crystal & space group & system & functional & remark & result & lab value \\
\hline
Ge2N2O & Cmc21 & +1.6% biaxial strain in the (001) plane & DFT-PBE & - & energy relative to the unstrained cell 4.499 meV/atom; mean in-plane stress, positive in tension 3.188 GPa & - \\
Ru3Cu & P-6m2 & - & DFT-PBEsol & - & calculated band gap 0.00 eV & - \\
cubic perovskite PbSnO3 & Pm-3m & +1% uniaxial strain along [001] & DFT-PBEsol & - & energy relative to the unstrained cell 0.905 meV/atom; uniaxial stress, positive in tension 2.333 GPa & - \\
Mo3WSSe7 & - & atomically thin sheet & DFT-r2SCAN & - & calculated smallest direct gap 1.548 eV & - \\
Ti2AlN & P63/mmc & - & DFT-PBE & - & density of states within about 0.2 eV of the Fermi level 0.467 states/eV per atom & - \\
NiPdPt2Fe2 & Cm & +1.2% uniaxial strain along [100] & PET-OMat-S (machine-learned potential) & - & energy relative to the unstrained cell 1.353 meV/atom; uniaxial stress, positive in tension 2.743 GPa & - \\
NiCo2Fe3 & Cmmm & on the lattice of Fe3Co2Pd & DFT-PBE & - & net moment 2.15 μB per atom & - \\
Ni3Au2Ag3Sn4 & P2/m & - & DFT-PBE & - & mean distance from the Ni site to its 12 nearest neighbours 2.959 Å & - \\
MgO (magnesia) & F-43m & - & DFT (LDA) & - & energy of formation -2.88 eV per atom & MgO (Fm-3m): formation enthalpy = -597.98 kJ/mol (298 K) \\
awaruite (FeNi3) & - & - & DFT-r2SCAN & - & elastic Debye temperature 523.3 K & FeNi3 (phase not stated): Debye temperature = 400 K (calorimetric, approximate value, specific heat) \\
ZnInH3 & Pm-3m & - & DFT-r2SCAN & - & density of states at the Fermi level 0.108 states/eV per atom & - \\
RbNiCl3 (rubidium nickel trichloride) & P6_3/mmc & - & DFT-HSE06 & - & calculated band gap 3.98 eV & - \\
α-tellurium(IV) oxide & P4_12_12 & - & DFT-PBEsol & doubtful & mean distance to the nearest neighbour 1.918 Å & - \\
Ti4TaC5 & R-3m & +1.5% biaxial strain in the (0001) plane & GFN1-xTB (tight binding) & - & energy relative to the unstrained cell 6.871 meV/atom; mean in-plane stress, positive in tension 7.489 GPa & - \\
Pt4GeSi3 & Pm & - & PET-OMat-S (machine-learned potential) & - & volume 15.7 Å³ per atom & - \\
Al3Pt2Ti & P-3m1 & - & MACE-MPA-0 (machine-learned potential) & - & elastic constant C44 47.49 GPa; Poisson's ratio (Hill average) 0.369; longitudinal speed of sound in a polycrystal 4.403 km/s; transverse speed of sound in a polycrystal 2.003 km/s; elastic Debye temperature 269.1 K & - \\